First-principles data

## rock salt ZrN in Fm-3m, +2.4% uniaxial strain along [001], other dimensions held
revTPSS results
density of states N(E) averaged over approximately EF ± 0.2 eV: 0.341 states/eV per atom
mean carrier speed at the Fermi energy: 9.892 10⁵ m/s
energy difference ΔE with respect to the unstrained lattice: 10.86 meV/atom
uniaxial stress (tension positive): 11.78 GPa

## LaRhSi2 in R-3m
LDA results
density of states N(E) averaged over approximately EF ± 0.2 eV: 0.434 states/eV per atom
mean carrier speed at the Fermi energy: 4.289 10⁵ m/s

## RhPt2Cu in Pmmm, on the lattice of CoPt2Cu
HSE06 results
density of states N(E) averaged over approximately EF ± 0.2 eV: 0.714 states/eV per atom
mean carrier speed at the Fermi energy: 3.656 10⁵ m/s

## ordered Hf0.5Ti0.5Te2 in P2/m, at 1.5 GPa
r²SCAN+rVV10 results
density of states N(E) averaged over approximately EF ± 0.2 eV: 0.327 states/eV per atom

## AgY2ScC in P4/mmm
WC results
density of states N(E) averaged over approximately EF ± 0.2 eV: 1.088 states/eV per atom

## TaAuAl in P-62m
WC results
density of states N(E) averaged over approximately EF ± 0.2 eV: 0.667 states/eV per atom

## eta-Ti3N2 in R-3m, at 20 GPa
mBEEF results
density of states N(E) averaged over approximately EF ± 0.2 eV: 0.342 states/eV per atom

## Hf2ZrCuN in P4/mmm
optB88-vdW results
density of states N(E) averaged over approximately EF ± 0.2 eV: 0.477 states/eV per atom

## TiSnTaS6 in P3m1
HSE06 results
density of states N(E) averaged over approximately EF ± 0.2 eV: 0.243 states/eV per atom

## NbRhIr2 in P4/mmm
LDA results
density of states N(E) averaged over approximately EF ± 0.2 eV: 0.438 states/eV per atom
mean carrier speed at the Fermi energy: 5.987 10⁵ m/s
intraband plasma frequency ωp (isotropic average): 5.624 eV
ab-plane unscreened plasma frequency: 5.734 eV
Drude plasma energy ħω_p along the c axis: 5.397 eV
ρ × λ (directional average): 10.94 10⁻¹⁶ Ω m²

## Si4GeC3 in P-43m, +1.6% biaxial strain in the (001) plane
rMS-RPBEl results
density of states N(E) averaged over approximately EF ± 0.2 eV: 0.136 states/eV per atom
energy difference ΔE with respect to the unstrained lattice: 5.727 meV/atom
direction-averaged in-plane stress σip (positive for tension): 4.576 GPa

## LaZn4In in Cmmm, on the lattice of LaCu4In
r²SCAN+SOC results
density of states N(E) averaged over approximately EF ± 0.2 eV: 0.241 states/eV per atom

## Ta3PtN in Pmmm
r²SCAN+SOC results
density of states N(E) averaged over approximately EF ± 0.2 eV: 0.611 states/eV per atom

## In4N3As in Pmm2
r2SCAN results
density of states N(E) averaged over approximately EF ± 0.2 eV: 0.087 states/eV per atom

## Sc2RhNi in P4/mmm
MS-PBEl results
density of states N(E) averaged over approximately EF ± 0.2 eV: 0.500 states/eV per atom
mean carrier speed at the Fermi energy: 5.078 10⁵ m/s

## MgYGaSn in Pmmm
HSE06 results
density of states N(E) averaged over approximately EF ± 0.2 eV: 0.340 states/eV per atom
mean carrier speed at the Fermi energy: 7.538 10⁵ m/s

## Nb6GePt in Pm-3
r2SCAN results
remark: doubtful: the average over energy may be far from the value at the Fermi level itself, and can even change the other way
density of states N(E) averaged over approximately EF ± 0.2 eV: 1.466 states/eV per atom

## CaY2Te3 in P-3m1
vdW-DF-C09 results
density of states N(E) averaged over approximately EF ± 0.2 eV: 0.385 states/eV per atom

## BaCaZnAu2 in I-4m2
PBEsol results
density of states N(E) averaged over approximately EF ± 0.2 eV: 0.603 states/eV per atom
polycrystalline shear modulus in the Voigt-Reuss-Hill approximation: 12.22 GPa
VRH-averaged elastic modulus E: 33.87 GPa
c11: 60.71 GPa
c12: 47.42 GPa
c13: 38.34 GPa

## Mo3Ag in P2/m
AM05 results
density of states N(E) averaged over approximately EF ± 0.2 eV: 0.798 states/eV per atom
mean carrier speed at the Fermi energy: 3.909 10⁵ m/s

## TaRuNiAl in F-43m
HISS results
remark: doubtful: the average over energy may be far from the value at the Fermi level itself, and can even change the other way
density of states N(E) averaged over approximately EF ± 0.2 eV: 0.532 states/eV per atom

## Ti2WAl3 in Cmmm
HSE06 results
density of states N(E) averaged over approximately EF ± 0.2 eV: 0.586 states/eV per atom

## ZrRhPdPt in Pmmm
BEEF-vdW results
density of states N(E) averaged over approximately EF ± 0.2 eV: 0.825 states/eV per atom
mean carrier speed at the Fermi energy: 3.161 10⁵ m/s
polycrystalline shear modulus in the Voigt-Reuss-Hill approximation: 91.77 GPa
VRH-averaged elastic modulus E: 236.7 GPa
Hill-averaged Poisson ratio: 0.290
speed of sound (longitudinal, polycrystalline): 4.960 km s⁻¹

## YNiCdSi2 in I-4m2, on the lattice of YNiZnSi2
LAK results
density of states N(E) averaged over approximately EF ± 0.2 eV: 0.214 states/eV per atom